At the PBE level, monoclinic ordered W0.2Mo0.8 (space group #12) shows a near-Fermi-level density of states (DOS, window half-width ≈ 0.2 eV) of 0.608 states/eV per atom.
According to PBE, the (001) surface of YO (space group Fm-3m) (7.2 Å film) has a near-Fermi-level density of states (DOS, window half-width ≈ 0.2 eV) of 0.436 states/eV per atom.
At the PBEsol level, the (001) surface of B20 MnSi (space group P213) (6.7 Å film) shows a near-Fermi-level density of states (DOS, window half-width ≈ 0.2 eV) of 0.602 states/eV per atom, a spin polarization ratio near the Fermi energy of -37.99 % and a maximum atom-resolved spin moment of 2.699 μ_B.
According to LDA, a rhombohedral NiCoSi4(11-20) slab (space group #166) (5.7 Å slab) (remark: doubtful) has a near-Fermi-level density of states (DOS, window half-width ≈ 0.2 eV) of 0.562 states/eV per atom.
At the r2SCAN level, the (010) surface of monoclinic AuSe (gold monoselenide) (space group #12) (7.5 Å slab) shows a near-Fermi-level density of states (DOS, window half-width ≈ 0.2 eV) of 0.298 states/eV per atom.
At the r2SCAN level, a L10 VIr(110) slab (space group #123) (9.6 Å slab) shows a near-Fermi-level density of states (DOS, window half-width ≈ 0.2 eV) of 1.064 states/eV per atom.
According to PBE, the (110) surface of NbRu2Al (space group Fm-3m) (4.4 Å film) has a near-Fermi-level density of states (DOS, window half-width ≈ 0.2 eV) of 0.836 states/eV per atom.
At the WC level, a L12 Pd3Ti(111) slab (space group #221) (4.5 Å slab) shows a near-Fermi-level density of states (DOS, window half-width ≈ 0.2 eV) of 0.915 states/eV per atom.
At the PBE level, the (11-20) surface of ZrTaC2 (space group R-3m) (6.4 Å film) shows a near-Fermi-level density of states (DOS, window half-width ≈ 0.2 eV) of 0.440 states/eV per atom.
According to PBE, the (100) surface of NbMoAs2 (space group Imm2) (6.7 Å film) has a near-Fermi-level density of states (DOS, window half-width ≈ 0.2 eV) of 0.877 states/eV per atom.
According to PBE+rVV10L, a 2D slab of hexagonal NbSeTe (space group #186) (layer count 2) has a near-Fermi-level density of states (DOS, window half-width ≈ 0.2 eV) of 1.028 states/eV per atom.
At the PBEsol level, a (111)-oriented film of LaH2 (lanthanum dihydride) (~10 Å thick) shows a near-Fermi-level density of states (DOS, window half-width ≈ 0.2 eV) of 0.220 states/eV per atom.
According to PBE, a trigonal Ga2InNi6Mn3(10-10) slab (space group #164) (10.8 Å slab) has a near-Fermi-level density of states (DOS, window half-width ≈ 0.2 eV) of 0.701 states/eV per atom, a spin polarization ratio near the Fermi energy of -30.12 % and a maximum atom-resolved spin moment of 3.730 μ_B.
At the WC level, monoclinic WAs2 (tungsten diarsenide) (space group #12) shows a near-Fermi-level density of states (DOS, window half-width ≈ 0.2 eV) of 0.402 states/eV per atom.
At the LDA level, a monoclinic Al2CuAu(001) slab (space group #11) (18.9 Å slab) (remark: doubtful) shows a near-Fermi-level density of states (DOS, window half-width ≈ 0.2 eV) of 0.248 states/eV per atom.
At the r2SCAN level, tetragonal TiSb2 (titanium diantimonide) (space group #140) (remark: doubtful) shows a near-Fermi-level density of states (DOS, window half-width ≈ 0.2 eV) of 0.252 states/eV per atom.